Calculations on monoclinic AgBO$_2$ in Cc, #9 with G0W0+BSE yield an E$_b$^exc of the direct-exciton ground state of 0.622 eV and an index of refraction at 589 nm (excitons included) of 1.907.

Experiment gives V2O4 (α, P21/c) a formation enthalpy of -341.1 kcal/mol (298 K). With RPA@r²SCAN, we obtain for cubic VO$_2$ in Fm-3m, #225 an E$_{form}$ of -2.2 eV per atom.

With HSE06 hybrid DFT, we obtain for tetragonal ordered Mg$_{0.6}$Cd$_{0.4}$Se in I-4m2, #119 a softest optical mode frequency at q = 0 (negative if unstable) of 41.17 1/cm.

Calculations on trigonal Zr$_2$Cu$_4$ZnAl in P-3m1, #164 with PET-OMat-S (machine-learned potential) yield an elastic tensor component C$_{44}$ of 54.65 GPa, a polycrystalline Poisson's ratio ν (Hill average) of 0.301, a v$_L$ (polycrystal) of 5.272 km s⁻¹, a polycrystalline shear wave velocity of 2.812 km s⁻¹ and a Debye temperature Θ$_D$ from the average sound velocity of 375.5 K.

With PET-MAD-S 1.6 (machine-learned potential), we obtain for rhombohedral Sc$_2$SiTe in R3m, #160 a bulk modulus K of 62 GPa.

With r2SCAN meta-GGA, we obtain for rhombohedral Mo$_2$CrMn$_3$ in R-3m, #166 (under biaxial strain of -0.5% in the (0001) plane) a cell parameter a of 4.714 Å, a lattice parameter c of 11.46 Å, a mass density of 9.229 g/cm³, a mean NN distance of 2.476 Å, a shortest bond length from Cr to its first coordination sphere of 2.346 Å and a longest Cr bond length in the first coordination shell of 2.346 Å.

With r2SCAN meta-GGA, we obtain for orthorhombic Ta$_2$O$_5$ in Pmmn, #59 (under biaxial strain of -2% in the (001) plane) an energy difference ΔE with respect to the unstrained lattice of 17.30 meV/atom and an average in-plane stress (σ$_{xx}$ + σ$_{yy}$)/2 (tensile > 0) of -9.937 GPa.

Calculations on tetragonal scheelite BiVO$_4$ in I4$_1$/a, #88 ((110) in-plane biaxial strain of +3%, no out-of-plane cell relaxation) with optB88-vdW yield a calculated band gap of 2.3 eV.

Calculations on orthorhombic ZrTaGa in Imma, #74 with r²SCAN+SOC yield an E$_{form}$ of -0.4 eV per atom.

Calculations on orthorhombic RbInSe in Cmcm, #63 (+1% [010] uniaxial strain) with HSE06 hybrid DFT yield a calculated E$_g$^dir of 0.394 eV, an energy difference ΔE with respect to the unstrained lattice of 0.490 meV/atom and a tension-positive uniaxial stress of 0.378 GPa.

With rVV10+SOC, we obtain for tetragonal Ba$_2$HfS$_2$Se$_2$ in I4/mmm, #139 (under biaxial strain of -1.2% in the (001) plane) a calculated E$_g$^dir of 0.581 eV.

With r2SCAN meta-GGA, we obtain for Cd2WMoN4 in P-6m2 a mass density of 10.21 g/cm³, a mean NN distance of 2.200 Å, a cell parameter a of 2.973 Å, a lattice parameter c of 11.91 Å and a ⟨d$_{NN}$⟩ (Cd site, 6-fold coordination) of 2.434 Å.

Calculations on SrAg2PbCl6 in R-3 with r2SCAN meta-GGA yield a static dielectric constant ε$_0$ of 11.

With DFT (PBEsol), we obtain for tetragonal AcAgOSe in P4/nmm, #129 (under biaxial strain of +0.5% in the (110) plane) a calculated E$_g$^dir of 0.945 eV.

Calculations on TiCu2Ga in P4/mmm with HSEsol (remark: doubtful: it relaxed to a cell whose proportions differ from the given one's by over 8%) yield a calculated band gap of 0.0 eV.

In the lab, unstrained CdAs2 (I4122) shows a band gap of 1.0 eV (298 K). Calculations on tetragonal CdAs$_2$ in I4$_1$22, #98 (+0.8% [001] uniaxial strain) with r²SCAN50 yield a calculated band gap of 3.1 eV.